Computed values

Ga5As4 (space group I-4m2), (001) surface | r2SCAN+rVV10 | surface energy γ: 0.93 J/m²
IrPd12Pt12Cu7 (space group Pm-3m) | r2SCAN meta-GGA | V/N: 14.3 Å^3/atom
Ni3Mo4O15 (0 0 1) surface (space group P-1) | r2SCAN+U+rVV10 | ionization potential (semilocal DFT): 8.65 eV | electron affinity χ from a semilocal functional: 6.10 eV
Hf3Mo2Si4 (0 2 1) surface (space group P212121) | r2SCAN meta-GGA | electron work function: 4.03 eV
AgAuIn2Te4 (space group I-42m) | r2SCAN+rVV10 | calculated energy band gap: 0.00 eV
NbV2O6 (space group Pmn21) | r2SCAN meta-GGA | density ρ: 5.07 g cm⁻³ | energy relative to competing phases: 4 meV/atom | cohesive energy per atom: 6.40 eV/atom | electronic density of states at the Fermi level N(EF): 0.15 per eV per atom
Sc4Ti9C11 (space group C2/m) | r2SCAN meta-GGA | G-modulus: 132 GPa
Mg7VO8 (space group Fm-3m) | r2SCAN meta-GGA | calculated energy band gap: 1.89 eV
Ni3PtN (space group Pm-3m) | r2SCAN meta-GGA | density ρ: 11.92 g cm⁻³ | energy relative to competing phases: 42 meV/atom | cohesive energy per atom: 4.92 eV/atom | electronic density of states at the Fermi level N(EF): 1.09 per eV per atom
Si12O23 (1 0 1) surface (space group P2) | r2SCAN meta-GGA | surface energy γ: 1.13 J/m²
Ti9Ta3Sn3C8Bi3 (space group Pm) | r2SCAN meta-GGA | density ρ: 8.44 g cm⁻³ | cohesive energy per atom: 6.22 eV/atom | electronic density of states at the Fermi level N(EF): 0.45 per eV per atom
ZnZr6N3 (space group P21/m) | r2SCAN meta-GGA | lowest formation energy of an AB + BA antisite defect pair: 3.39 eV